Within PBEsol on r²SCAN+rVV10 geometries, a vacuum-separated ZrO<sub>2</sub> (111) slab containing 5 cation layers and constructed from the monoclinic structure (space group P21/c) (adsorbate density 5 H<sub>2</sub>O/49 Å² on each face) (remark: not checked against measurements) is found to have an energy above the monoclinic bulk (space group P21/c), with H<sub>2</sub>O referenced to the free molecule at 0 K of -162.9 meV per cation.

an unsupported 4-cation-layer (010) slab cleaved from ferroelectric o-Hf<sub>0.5</sub>Zr<sub>0.5</sub>O<sub>2</sub> (Pca21) ([001] polar axis, Hf and Zr on alternating atomic planes, H<sub>2</sub>O adsorbed on both surfaces at 2 per 27 Å² each) was studied in PBEsol on r²SCAN+rVV10 geometries (remark: not checked against measurements), where its energy above the monoclinic bulk (space group P21/c), with H<sub>2</sub>O referenced to the free molecule at 0 K equals -5.1 meV per cation and its energy of the parent bulk crystal relative to the bulk monoclinic (P21/c) phase equals 55.2 meV per cation.

Within one-shot HSE06 on r²SCAN+rVV10 orbitals and geometries, a freestanding HfO<sub>2</sub> membrane with (001) faces and 6 cation layers, derived from the centrosymmetric Pbcn polymorph (1 adsorbed H<sub>2</sub>O per face per 28 Å² surface unit cell, indices based on a 4.9 × 5.7 × 5.2 Å unit cell) (remark: not checked against measurements) is found to have an energy above the monoclinic bulk (space group P21/c), with H<sub>2</sub>O referenced to the free molecule at 0 K of 271.4 meV per cation and an energy of the parent bulk crystal relative to the bulk monoclinic (P21/c) phase of 65.4 meV per cation.